DFT results

formula & method & remark & adatom–Ti bond length (shortest) at the most stable site [Å] & vertical distance above the outermost atom of the clean surface, at the minimum-energy site [Å] & Hirshfeld spin moment (absolute value) of the adsorbed atom at its global-minimum adsorption site [Bohr magnetons] \\
\hline
W/Ti(2 ML)/Ta(110) (single adatom, pseudomorphic film) & DFT (PBEsol) & the added element's arrangement is assumed & 2.38 & 1.27 & 0.00 \\
single platinum adatom on titanium (0001) subjected to 1.5% in-plane biaxial compression & DFT (PBEsol) & the program warned about an electronic state & 2.44 & 1.71 & 0.01 \\